Computed values

HISS gives Ge on Ga's site with added H near the interface of Al2O3 on cation-terminated In0.5Ga0.5As(001) (3.6 Å into the In0.5Ga0.5As from interface 1, the upper cation-terminated (001) face of In0.5Ga0.5As against Al2O3) (remark: one site in one model; the passivant doesn't stay bonded at the defect; includes a wider rearrangement of the stack; the same calculation in HSE06 missed its lab check) a Fermi level position above the In₀.₅Ga₀.₅As VBM where the stable charge state changes between +2 and 0 of 0.73 eV.